First-principles data

CaSb in P6<sub>3</sub>/mmc | PBEsol | V/N: 31.5 A^3/atom
Ca<sub>2</sub>Pb<sub>4</sub>Te<sub>3</sub>Se<sub>3</sub> in Pmmm | PBEsol | lowest photon energy hν with α ≥ 10 μm⁻¹: 1.618 eV | reflectance at 589 nm: 50.75 % | real refractive index (589 nm): 5.192 | extinction coefficient at 589 nm: 1.957 | real refractive index (193 nm): 0.838 | extinction coefficient at 193 nm: 1.761